{"formula": "HfSnO₄", "sg": "P-4m2, tetragonal", "xc": "GW (G0W0@PBE)", "calculated bandgap energy [eV]": 3.2}
{"formula": "HfVO₄", "sg": "R-3m, rhombohedral", "case": "at the lattice parameters of HfSnO₄", "xc": "r2SCAN meta-GGA", "mean nearest-neighbour (NN) spacing [Å]": 2.167, "average V-site bond length (8 nearest neighbors) [Å]": 2.156}
{"formula": "BaZrAu₄Al₄", "sg": "P4mm, tetragonal", "case": "external pressure of 4 GPa", "xc": "DFT (PBE)", "mean density of states in a window of roughly ±0.2 eV centred on EF [states/eV per atom]": 0.505}
{"formula": "PtPd₃SiGe₃", "sg": "Pm, monoclinic", "xc": "DFT (PBE)", "density ρ [g/cm³]": 9.687, "mean nearest-neighbour (NN) spacing [Å]": 2.499, "cell parameter a [Å]": 5.790, "length of lattice vector b [Å]": 3.603, "unit-cell edge length c [Å]": 6.247, "∠(a, c) of the conventional cell [°]": 90.03}